Calculated properties

Task: estimate the PBE result for Pt2Mo-type VNi2 (space group Immm, orthorhombic) (remark: doubtful: it includes the strain energy of another functional's geometry).
Answer: heat of formation -0.2 eV per atom

Q: What does PBEsol give for trigonal Co3Al2Fe (space group P-3m1, trigonal)?
A: The heat of formation is -0.4 eV per atom.

Task: estimate the PBEsol result for monoclinic HfZrMo2C4 (space group C2/m, monoclinic).
Answer: heat of formation -0.5 eV per atom

Task: estimate the r2SCAN+D3(BJ) result for Sc4C3N (space group Pm-3m).
Answer: heat of formation -0.8 eV per atom

Q: What does PBE+D3(BJ) give for MgZn2O3 (space group P3m1) (remark: doubtful: it includes the strain energy of another functional's geometry)?
A: The heat of formation is -1.8 eV per atom.

Q: What does revPBE give for rhombohedral PdPtTe2 (space group R3m, rhombohedral) (remark: doubtful: it includes the strain energy of another functional's geometry)?
A: The heat of formation is -0.3 eV per atom.

Task: estimate the r²SCAN result for tetragonal Al2TaVO8 (space group I-4, tetragonal).
Answer: heat of formation -2.9 eV per atom

Q: What does PBE give for CaMgNi4O8 (space group I-4)?
A: The heat of formation is -1.3 eV per atom.